the reaction iPr-dad* → 2 CH3CH(CH3)NCH* on Ni(111) (iPr-dad: 1,4-diisopropyl-1,4-diazabutadiene) was studied in RPBE//rev-vdW-DF2 (remark: not checked against measurements), where its ΔE_rxn (species adsorbed separately) equals -0.33 eV.
Within rev-vdW-DF2, the reaction H2O* + O* → 2 OH* on Si-terminated C54-TiSi2(111) (remark: not checked against measurements) is found to have a ΔE_rxn (species adsorbed separately) of -0.25 eV.
The reaction PhCOOH → C7H5O2* + H* (by O-H scission, opening one of the surface's Si-N bonds; PhCOOH = benzoic acid) on amorphous Si3N4 with 4.3 NH2 and 4.3 NH per nm² (1.16 nm² cell) was studied in HSE06-D3(BJ)//r2SCAN+rVV10 (remark: not checked against measurements; its edge-sharing tetrahedra may be unusually reactive; one patch of a glass that a learned potential made; the slab has a lower form), where its reaction energy from the separated reactants to the adsorbed products equals -1.33 eV.
Within ωB97M-V//r2SCAN+rVV10, the reaction O-H* + Ru(EtCp)2 → O-Ru(EtCp)* + EtCpH (Ru(EtCp)2 = bis(ethylcyclopentadienyl)ruthenium) on methylated amorphous SiO2 (a model of SiOCH), with 2.8 Si-CH3 and 1.4 OH per nm² (1.45 nm² cell) (remark: not checked against measurements; one patch of a glass that a learned potential made; the slab may have a lower form) is found to have a reaction energy from the separated reactants to the adsorbed products of 0.45 eV, a reaction energy including product desorption, relative to the separated reactants of 2.02 eV and a desorption energy E_des of the gas-phase product of 1.57 eV.
the reaction SiCl2I2* → SiCl2I* + I* on Co/Si-terminated CoSi(100) was studied in rev-vdW-DF2 (remark: not checked against measurements; an adsorbed state has a lower form, perhaps behind a barrier), where its ΔE_rxn (species adsorbed separately) equals -1.52 eV.
Ru(C2H4)Cl(CO)3* dissociation into RuCl(CO)3* and C2H4* on Ru(0001) was studied in optB88-vdW//rev-vdW-DF2 (remark: this method puts whole depositions too far uphill; a ligand is bound by another atom than usual), where its ΔE_rxn (species adsorbed separately) equals -0.40 eV.
the reaction CH3NH2* → CH2NH2* + H* on Si-terminated tetragonal WSi2(112) was studied in r2SCAN+rVV10//rev-vdW-DF2 (remark: not checked against measurements), where its ΔE_rxn (species adsorbed separately) equals -0.05 eV.
the reaction Ni(cyclo[CCHCHCHCH])(NO)* → Ni(NO)* + cyclo[CCHCHCHCH]* on Ni-terminated δ-Ni2Si(100) (axes b < a < c) was studied in optB88-vdW//rev-vdW-DF2 (remark: this method puts whole depositions too far uphill), where its ΔE_rxn (species adsorbed separately) equals 0.09 eV.